First-principles data

InP, Pt_{i} defect, charge-neutral by r²SCAN (remark: rough, as an atom is too loosely held to be harmonic) => on-site spring constant k_min of platinum in the most compliant direction 2.9 eV/Å², on-site IFC of Pt (intermediate axis) 7.6 eV/Å², largest eigenvalue of the on-site force-constant matrix of Pt 8.4 eV/Å²